First-principles data

compound	system	functional	remark	0 K thermochemical threshold energy [eV]
dipolar dissociation (DD) channel e⁻ + SiH2Cl2 → Cl⁻ + [SiH2Cl]⁺ + e⁻ (gas phase)	-	r2SCAN-D4//ωB97X-D3(BJ)	not checked against measurements	9.08
dissociative ionization of gas-phase SiF2I2 by electron impact to give SiFI2⁺ + F + 2e⁻	-	ωB97M-V//ωB97X-D3(BJ)	not checked against measurements	13.99
the gas-phase ion-pair formation e⁻ + nBuNH2 → nBu⁺ (rearranged) + NH2⁻ + e⁻	parent molecule: butylamine	ωB97M-V//ωB97X-D3(BJ)	not checked against measurements	9.89
dissociative ionization of gas-phase SnCl(OH) by electron impact to give Sn(OH)⁺ + Cl + 2e⁻	-	r2SCAN-D4//ωB97X-D3(BJ)	not checked against measurements	10.99
dissociative ionization of gas-phase InBrI by electron impact to give InI⁺ + Br + 2e⁻	-	B2GP-PLYP-D3(BJ)//ωB97X-D3(BJ)	not checked against measurements	10.24
electron-induced ion-pair dissociation of gaseous HfCl4(NH3) into NH3⁺ and HfCl4⁻	-	r2SCAN-D4//ωB97X-D3(BJ)	not checked against measurements	9.75
gas-phase dissociative ionization e⁻ + PO(OMe)2 → P(OMe)2⁺ + O + 2 e⁻	-	r2SCAN-D4//ωB97X-D3(BJ)	not checked against measurements	12.13
gas-phase dissociative electron attachment e⁻ + ZrCpH2 → ZrH2 + Cp⁻	-	CCSD(T)//ωB97X-D3(BJ)	not checked against measurements	3.05
appearance of O⁺ from gaseous ReO3H under electron impact (co-products: ReO2H + 2 e⁻)	-	CCSD(T)//ωB97X-D3(BJ)	not checked against measurements; a large triples correction; a ground state's spin is unsure	20.23
gas-phase ion-pair formation e⁻ + GaH3(NCMe) → GaH2(NCMe)⁺ + H⁻ + e⁻	NCMe: acetonitrile	B2GP-PLYP-D3(BJ)//ωB97X-D3(BJ)	not checked against measurements	8.19
gas-phase electron-impact dissociative ionization Mo(NH3) + e⁻ → NH3⁺ + Mo + 2e⁻	-	CCSD(T)//ωB97X-D3(BJ)	not checked against measurements; a ground state's spin is unsure	10.36
the gas-phase dissociative ionization e⁻ + Rh(SiH3)(CO)4 → Rh(CO)4 + SiH3⁺ + 2 e⁻	-	r2SCAN-D4//ωB97X-D3(BJ)	not checked against measurements	10.88